| Crystal | System | Functional | Remark | Result |
|---|---|---|---|---|
| subsurface interstitial N under the Al-terminated Al3Ti(110) surface | the most weakly bound atom of an adsorbed layer of 10.0 N atoms/nm² (7 per cell), with the others left on the surface, most stable site 2.15 to 5 Å deep | rev-vdW-DF2 | the layer reconstructs the surface, and other reconstructions may be lower; a whole plane shifted sideways, so it may depend on the slab's size | maximum displacement of a substrate atom due to all N atoms in the supercell 1.33 Å; substrate distortion energy E_dist per cell from all nitrogen atoms combined 5.78 eV |
| saddle point for O migration into the Ru(10-11) surface | the most weakly bound atom of an adsorbed layer of 10.6 O atoms/nm² (7 per cell), with the others left on the surface, between its most stable site up to 2.15 Å deep and that 2.15 to 4.3 Å deep | rev-vdW-DF2 | - | maximum displacement of a substrate atom due to all O atoms in the supercell 0.40 Å; substrate distortion energy E_dist per cell from all oxygen atoms combined 2.77 eV |
| N at the transition state for diffusion into the stepped Ir(211) surface | the most weakly bound atom of an adsorbed layer of 9.6 N atoms/nm² (7 per cell), with the others left on the surface, between its most stable site on the surface and that up to 2.15 Å deep | rev-vdW-DF2 | - | maximum displacement of a substrate atom due to all N atoms in the supercell 1.42 Å; substrate distortion energy E_dist per cell from all nitrogen atoms combined 4.28 eV |
| transition state for O diffusion into Al-terminated NiAl(100) | the most weakly bound atom of an adsorbed layer of 10.6 O atoms/nm² (7 per cell), with the others left on the surface, between its most stable site up to 2.15 Å deep and that 2.15 to 4.3 Å deep | rev-vdW-DF2 | the layer reconstructs the surface, and other reconstructions may be lower; a whole plane shifted sideways, so it may depend on the slab's size; the saddle leads to a state with a displaced host atom | maximum displacement of a substrate atom due to all O atoms in the supercell 2.00 Å; substrate distortion energy E_dist per cell from all oxygen atoms combined 4.20 eV |